formula & space group & case & functional & remark & result \\
\hline
Sn2Ge5Si & P3m1 & - & PET-OMat-S (machine-learned potential) & - & lowest optical phonon at the zone centre (negative if imaginary) 38.02 cm⁻¹ \\
Ni4ZnSb & C2/m & - & SOGGA & - & energy of formation -0.2 eV per atom \\
B2Al4P5As & P3m1, trigonal & - & r2SCANh & - & volume 18 Å³ per atom \\
In3GaSbAs3 & Amm2 & - & DFT-r2SCAN & without LO-TO splitting & top optical phonon 231 cm⁻¹ \\
GaPd2Mg & P63/mmc, hexagonal & - & DFT-HSE06 & - & theoretical band gap 0.0 eV \\
Sn3Si5 & I-42m, tetragonal & - & DFT (LDA) & - & hole mass (harmonic mean over directions) 0.123 m_e; shear modulus (Hill average) 44.47 GPa; Young's modulus (Hill average) 110.3 GPa; elastic constant C11 114.1 GPa; elastic constant C12 48.67 GPa \\
TiZn & P-6m2, hexagonal & - & DFT-HSE06 & doubtful: it includes the strain energy of another functional's geometry & energy of formation 0.0 eV per atom \\
V2AlC MAX phase & P63/mmc & +1.5% uniaxial strain along [1-100] & optB88-vdW & - & density of states within about 0.2 eV of the Fermi level 0.601 states/eV per atom; energy relative to the unstrained cell 2.463 meV/atom; uniaxial stress, positive in tension 4.167 GPa \\
HgCu2GeSe2Te2 & Fmm2, orthorhombic & - & DFT-r2SCAN & - & density of states within about 0.2 eV of the Fermi level 0.076 states/eV per atom \\
silicon-III & - & under biaxial strain of +1% in the (111) plane & MS1 & - & energy relative to the unstrained cell 2.444 meV/atom; mean in-plane stress, positive in tension 2.135 GPa \\
Pb2PtCaO6 & Cmmm, orthorhombic & uniaxial strain ∥ [100]: +3% & DFT-HSE06 & - & energy relative to the unstrained cell 7.450 meV/atom; uniaxial stress, positive in tension 5.773 GPa \\
sodium cadmium phosphate & I-4, tetragonal & under biaxial strain of +3% in the (100) plane & HSE06+BSE & - & binding energy of the lowest direct exciton 1.209 eV; energy of the lowest bright exciton 4.356 eV; refractive index at 589 nm with excitons 1.671 \\
barium gallate & P21, monoclinic & - & SevenNet-0+D3(BJ) (machine-learned potential) & - & energy of formation -2.3 eV per atom \\
AlNaS2 & I-42d, tetragonal & - & PBEsol+SOC & - & theoretical band gap 3.5 eV \\
NiMnTaTi & F-43m, cubic & under biaxial strain of -0.5% in the (001) plane & PET-MAD-S 1.6 (machine-learned potential) & - & volume 14 Å³ per atom \\
PbZrSr2O6 & Pm, monoclinic & - & DFT-PBEsol & without LO-TO splitting & top optical phonon 732 cm⁻¹ \\
beryllium peroxide & Pa-3, cubic & under biaxial strain of +2% in the (001) plane & r2SCAN+D3(BJ)-ATM & - & energy relative to the unstrained cell 5.679 meV/atom; mean in-plane stress, positive in tension 6.688 GPa \\
Mg4ZnO5 & R-3m & - & SCAN & - & hole mass (harmonic mean over directions) 1.237 m_e \\
Ir3PtAl4 & P4/mmm & - & DFT-r2SCAN & - & volume 14 Å³ per atom \\
magnesium germanium nitride & R-3m, rhombohedral & under biaxial strain of -2% in the (10-10) plane & DFT-PBEsol & - & volume 9 Å³ per atom \\
SrBaTe2 & R-3m, rhombohedral & - & PBEsol+D3(BJ) & doubtful: it includes the strain energy of another functional's geometry & energy of formation -1.7 eV per atom \\
RhTiZr & P4/nmm, tetragonal & - & DFT-HSE06 & - & volume 17 Å³ per atom \\
InGa2Al3Sb6 & P3m1 & - & DFT-HSE06 & - & volume 30 Å³ per atom \\
Mg2CuInS4 & I-42m & - & DFT-PBEsol & - & shear modulus (Hill average) 21.25 GPa; Young's modulus (Hill average) 57.55 GPa; elastic constant C11 81.54 GPa; elastic constant C12 59.28 GPa; elastic constant C13 57.03 GPa \\